Simulation summary

- trigonal Hg₃S₂Se (P31m, No. 157): PET-OMat-S (machine-learned potential) volume 28.3 Å³ per atom
- rhombohedral Sr₂BiTaO₆ (R3̄, No. 148): SevenNet-0 (machine-learned potential) volume 15.2 Å³ per atom
- tetragonal YCoC (P4₂/mmc, No. 131): HSE06 (remark: doubtful) volume 15.7 Å³ per atom
- orthorhombic CoPdSi₂ (Pmc2₁, No. 26): PET-OMat-S (machine-learned potential) shear modulus (Hill average) 80.32 GPa, Young's modulus (Hill average) 207.6 GPa, Poisson's ratio (Hill average) 0.292, longitudinal speed of sound in a polycrystal 6.289 km/s, transverse speed of sound in a polycrystal 3.406 km/s, elastic Debye temperature 477.8 K
- triclinic ordered CaC₂N₂Se₀.₅S₁.₅ (P1, No. 1): PBEsol (remark: doubtful) hole mass (harmonic mean over directions) 1.325 m_e
- β-Sn3N4 (P63/m): HSE06 theoretical smallest direct gap 1.490 eV [experimental value: Sn3N4 (γ, spinel, Fd-3m): band gap 1.6 eV (direct, approximate)]
- B2NP (P-4m2), +1.2% biaxial strain in the (110) plane: r²SCAN strain normal to the (110) plane -0.506 %
- rhombohedral Cs₂SrSe₂O₈ (R3̄m, No. 166): AM05 mean electron effective mass 0.50 electron masses
- tetragonal ordered MgS₀.₄Te₀.₆ (I4̄m2, No. 119): PET-OMAD-S (machine-learned potential) volume 28.5 Å³ per atom
- perovskite Ti₃AlC: r²SCAN lattice constant a 4.167 Å, density 4.191 g/cm³, mean distance to the nearest neighbour 2.256 Å, mean distance from Ti to its 2 nearest neighbours 2.083 Å [experimental value: a = 4.16 Å (perovskite)]
- rhombohedral Al₆Si₅ (R3̄c, No. 167), -2.4% (0001) biaxial strain: PBEsol (remark: without LO-TO splitting) highest zone-center phonon frequency 454 cm⁻¹
- tetragonal MgY₂SiO₆ (I4/m, No. 87): PBEsol (remark: without LO-TO splitting) highest zone-center phonon frequency 796 cm⁻¹
- chalcopyrite copper aluminium diselenide: HSE06 formation energy -0.81 eV per atom
- cubic Ni₆Cu₂C (Fm3̄m, No. 225): r²SCAN density of states within about 0.2 eV of the Fermi level 0.951 states/eV per atom
- hexagonal La₂GaAl₂Ge (P6̄m2, No. 187): HSE06 density of states within about 0.2 eV of the Fermi level 0.370 states/eV per atom
- cubic ZrPtPdMg (F4̄3m, No. 216): SevenNet-0 (machine-learned potential) volume 17.7 Å³ per atom
- HfZrS2Se2 (Cm), +3% uniaxial strain along [010]: HSE06+D3 lattice constant a 13.78 Å, lattice constant b 3.809 Å, lattice constant c 6.361 Å, density 5.481 g/cm³, mean distance to the nearest neighbour 2.578 Å, shortest distance from S to its first shell of neighbours 2.522 Å
- orthorhombic ordered Mg₀.₂₅Cd₀.₂₅Zn₀.₅Te (Amm2, No. 38): PBEsol volume 32.4 Å³ per atom
- tetragonal La₄AgAl (P4/mmm, No. 123): optB88-vdW density of states within about 0.4 eV of the Fermi level 1.250 states/eV per atom
- orthorhombic ordered MgS₀.₅Se₀.₂₅Te₀.₂₅ (Amm2, No. 38): PBEsol transverse speed of sound in a polycrystal 2.265 km/s, elastic Debye temperature 256.6 K
- monoclinic Lu₂BiSbO₈ (C2, No. 5): r²SCAN formation energy -2.36 eV per atom
- tetragonal Cs₂MgPbSe₄ (I4̄2m, No. 121): r²SCAN mean electron effective mass 1.42 electron masses
- rhombohedral HfCoNiSi₃ (R3m, No. 160), -1% (0001) biaxial strain: TM theoretical band gap 0.00 eV
- MgZn4O5 (I4/mmm): PBEsol volume 9.6 Å³ per atom
- rhombohedral KRhS₂ (R3̄m, No. 166): PBEsol lowest optical phonon at the zone centre (negative if imaginary) 113.6 cm⁻¹
- 33R-silicon carbide (R3m, No. 160): DD-r2SCANH theoretical smallest direct gap 4.418 eV [experimental value: SiC (3C, F-43m): smallest direct gap 6.0 eV (298 K)]
- cubic KPd₂H (Fd3̄m, No. 227): PBEsol on HSE06 bands with spin–orbit coupling (remark: doubtful) electron mobility at 300 K (mean over directions) 70.79 cm²/(V s)
- monoclinic PbMg₂ZnSe₄ (Pm, No. 6): SCAN (remark: doubtful: it includes the strain energy of another functional's geometry) formation energy -0.95 eV per atom
- SrAgLiSi2 (I-4m2): SevenNet-l3i5 (machine-learned potential) elastic constant C44 33.34 GPa, Poisson's ratio (Hill average) 0.290, longitudinal speed of sound in a polycrystal 4.506 km/s, transverse speed of sound in a polycrystal 2.450 km/s, elastic Debye temperature 297.5 K
- Al4SbP3 (P21): HSE06 formation energy -0.41 eV per atom
- tetragonal CaCo₂SiSb (I4mm, No. 107), +2.4% (001) biaxial strain: HSE06 volume 17.2 Å³ per atom
- triclinic Au₄Se₄Br₃F (P1, No. 1): r²SCAN hole mass (harmonic mean over directions) 1.508 m_e